Computed values

| Compound | Symmetry | Theory | Result |
|---|---|---|---|
| monoclinic AgFrGeO<sub>3</sub> | #12 | r²SCAN | electron density-of-states effective mass 0.55 m_e; N<sub>c</sub> at 300 K 1e+19 cm⁻³; energy difference between the first and second conduction bands 1.89 eV; effective hole mass 1.2 m_e; density of states effective mass of holes 2.6 m_e; effective density of states for holes at T = 300 K 1.1e+20 cm⁻³ |
| monoclinic SnZn<sub>5</sub>Ag<sub>6</sub> | #10 | r²SCAN | avg. Bader vol. (Ag) 18.1 Å^3; avg. Bader vol. (Zn) 13.8 Å^3; avg. Bader vol. (Sn) 20.4 Å^3 |